First-principles data

- ScTiMn4 in F-43m, No. 216, neutral titanium-on-scandium antisite defect (Ti_Sc), supercell of 24 atoms: r2SCAN (remark: doubtful) density of states within about 0.4 eV of the Fermi energy 0.751 states/eV per atom, spin polarisation near the Fermi level 38.78 %, total magnetization of the cell 14.73 μB, maximum local spin moment 1.548 μB
- SrAuAg in Pnma, No. 62, barium at the strontium position (Ba_Sr), on 1 of 8 sublattice sites: PBEsol substitution energy 0.12 eV
- V3Au2 in I4/mmm, (110) surface, 4.3 Å film: HISS work function Φ 4.34 eV
- In4AlGa3S6Se2, sheet: r2SCAN mixing energy relative to isostructural In2Ga2S3Se and In2Al2S3Se sheets -3.125 meV per atom
- pyrite-type magnesium dioxide, platinum at the magnesium position (Pt_Mg), Pt doping level: 12.5%: r2SCAN (remark: doubtful: the cells may differ in a second way, such as a distortion that only some of them made, so their differences needn't come from the stated change) ⟨d⟩ from the doped site to its 6 NNs 2.020 angstrom, lattice volume change on a per-atom basis 3.229 %
- CrRu2Zn in P4/mmm, No. 123, (110) surface, 8.1-Å-thick slab: HSE06 density of states within about 0.2 eV of the Fermi energy 0.495 states/eV per atom
- ordered Al0.5In0.5O in I4mm, No. 107: SG4 atomic volume 15.0 A^3/atom
- YZn3 in Pnma, No. 62, (001) surface, 9.9-Å-thick slab: BEEF-vdW calculated bandgap 0.00 eV
- Mg2RhAu in Fm-3m, Mn substituting for Rh, 1 in 8: PBEsol density of states within about 0.4 eV of the Fermi energy 0.433 states/eV per atom, spin polarisation near the Fermi level -7.05 %, total magnetization of the cell 4.172 μB, maximum local spin moment 3.870 μB
- tetradymite (Bi2Te2S) in R-3m, No. 166, iodine at the tellurium position (I_Te), on 1 of 14 sublattice sites: rVV10 calculated highest occupied to lowest unoccupied eigenvalue gap 0.000 eV
- CdSnAsSb in I212121: r2SCAN enthalpy of formation -0.12 eV/atom
- MnPd6In in P4/mmm, Pb substituting for In, 1 in 4: AM05 (remark: doubtful: it includes the strain energy of another functional's geometry) substitution energy 0.65 eV
- Mg3Y2Cu in P63/mmc, (10-10) surface, 15.2 Å film: r2SCAN+SOC work function Φ 3.34 eV
- CsCuF3 in P4/mbm, No. 127, (101) surface, 8.4-Å-thick slab: r2SCAN valence band maximum below the vacuum level 6.04 eV
- Na2PtTe2 in Cmc21: PET-OMat-S (machine-learned potential) lowest ω_opt(Γ) (< 0 if imaginary) 15.05 cm^-1
- TaV2SnS8 in P2/m, No. 10, gallium at the vanadium position (Ga_V) (site 2 of 2), on 1 of 4 sublattice sites: LDA density of states within about 0.4 eV of the Fermi energy 0.466 states/eV per atom, spin polarisation near the Fermi level 48.95 %, total magnetization of the cell 3.237 μB, maximum local spin moment 1.298 μB
- Ti8Ta2C5 in P-1, neutral Ta vacancy, 30-atom cell, from the pure elements: PET-MAD-S 1.6 (machine-learned potential) (remark: doubtful) E_f 4.68 eV
- MgB2F8 in C2/m, No. 12: r2SCAN calculated direct band gap 9.421 eV
- Hf4Co7Ge6 in Im-3m, No. 229, vanadium at the cobalt position (6-fold site), V doping level: 7.14%: r2SCAN+SOC density of states within about 0.4 eV of the Fermi energy 0.473 states/eV per atom
- Hf2Pd9Bi in P4/mmm, No. 123, neutral palladium vacancy (V_Pd) (site 3 of 4), supercell of 24 atoms: HISS density of states within about 0.4 eV of the Fermi energy 0.310 states/eV per atom
- AgS2 in Cc, No. 9: r2SCAN lattice parameter a 6.386 angstrom, length of lattice vector b 11.12 angstrom, c-axis length 7.863 angstrom
- ordered Hf1.5Ti0.5GaSi2 in Cm, No. 8: PBEsol calculated bandgap 0.00 eV
- UBi2O6 in P-3m1, No. 164: HSE06 lattice parameter a 3.866 angstrom, c-axis length 9.544 angstrom, calculated density 10.11 g/cm3, average nearest-neighbor distance ⟨dNN⟩ 2.176 angstrom, minimum atomic pair distance r_min 1.994 angstrom
- ScTe in P4/nmm, (110) surface, 11.3 Å film: HSE06 work function Φ 3.42 eV